Calculated properties

formula, space group, method, bulk modulus [GPa]
Ir₂Co₃Ag, P3m1, DFT-PBEsol, 233
Hf₃Zr₃FeBi₂, P6̄2m, HSE03, 118
Rb₃RhF₆, P3̄m1, DFT-PBEsol, 13
PtAg₂Cu₃, Pmmm, SevenNet-0 (machine-learned potential), 114
Pd₅Cu₇, C2/m, PET-OMAD-S (machine-learned potential), 169
Y₆Ga₆SeS₂, C2/m, PET-MAD-S 1.6 (machine-learned potential), 75
HfMn₂Pt₉, P4/mmm, PET-OMat-S (machine-learned potential), 193
Sc₁₀Ag₈TlCd, I4/mmm, PET-MAD-S 1.6 (machine-learned potential), 79
Ba₃CaMg, Cmcm, DFT-PBEsol, 12
Co6BPb2, Fm-3m, MACE-MPA-0 (machine-learned potential), 157
InGeS₃, C2/m, rVV10, 35
ordered IrSbSe₀.₂₅S₀.₇₅, R3, PET-OMAD-S (machine-learned potential), 144
lanthanum polonide (LaPo), Fm3̄m, DFT-HSE06, 53
Ba₂AlSnAs, P2₁/m, DFT-PBEsol, 28
SrPtAl₂, R3̄m, DFT-PBEsol, 66
Ba5Mg, P4/mmm, DFT-PBEsol, 10